First-principles data

Within r2SCAN+rVV10, Bi2SbS4Br [C2/m] is found to have a nearest neighbours (Bi–S) of 2.70 Å, a nearest neighbours (Sb–S) of 2.73 Å and a nearest neighbours (Bi–Br) of 3.25 Å.
CuPdO2 [Pmmm] was studied in r2SCAN+U, where its nearest neighbours (Cu–O) equals 1.95 Å and its nearest neighbours (Pd–O) equals 2.03 Å.
Within r2SCAN, Zr2AgIn5 [Pbam] is found to have a nearest neighbours (Ag–In) of 2.98 Å and a nearest neighbours (Zr–In) of 3.06 Å.
Sc2PtSn [P4/mmm] was studied in r2SCAN, where its nearest neighbours (Sc–Pt) equals 2.84 Å and its nearest neighbours (Sc–Sn) equals 3.15 Å.
Within r2SCAN, intermetallic Zr3Cu3Zn8 [Immm] is found to have a nearest neighbours (Zn–Zn) of 2.40 Å, a nearest neighbours (Cu–Zn) of 2.43 Å, a nearest neighbours (Zr–Cu) of 2.86 Å and a nearest neighbours (Zr–Zn) of 2.91 Å.
Within r2SCAN+rVV10, NH4HgCl2 [Cm] is found to have a nearest neighbours (N–H) of 1.02 Å, a nearest neighbours (H–Cl) of 2.09 Å and a nearest neighbours (Hg–Cl) of 2.59 Å.
Within r2SCAN+rVV10, Cu6TaVTe8 (copper tantalum vanadium telluride) [P-4m2] is found to have a nearest neighbours (Cu–Te) of 2.55 Å, a nearest neighbours (V–Te) of 2.56 Å and a nearest neighbours (Ta–Te) of 2.66 Å.
LiBi2InO6 (lithium bismuth indium oxide) [R3] was studied in r2SCAN, where its nearest neighbours (Li–O) equals 2.05 Å, its nearest neighbours (Bi–O) equals 2.10 Å and its nearest neighbours (In–O) equals 2.13 Å.
Within r2SCAN, FrLi3Cl4 [Cmcm] is found to have a nearest neighbours (Li–Cl) of 2.37 Å and a nearest neighbours (Fr–Cl) of 3.49 Å.
Within r2SCAN+rVV10, C21H12OS2 [P2/c] is found to have a nearest neighbours (C–H) of 1.08 Å, a nearest neighbours (C–O) of 1.22 Å, a nearest neighbours (C–C) of 1.38 Å and a nearest neighbours (C–S) of 1.70 Å.
Within r2SCAN, CsLiHfS3 (cesium lithium hafnium sulfide) [Cmcm] is found to have a nearest neighbours (Li–S) of 2.32 Å, a nearest neighbours (Hf–S) of 2.58 Å and a nearest neighbours (Cs–S) of 3.51 Å.
Within r2SCAN, intermetallic ZrFeZn4 [F-43m] is found to have a nearest neighbours (Zn–Zn) of 2.49 Å, a nearest neighbours (Fe–Zn) of 2.93 Å and a nearest neighbours (Zr–Zn) of 2.93 Å.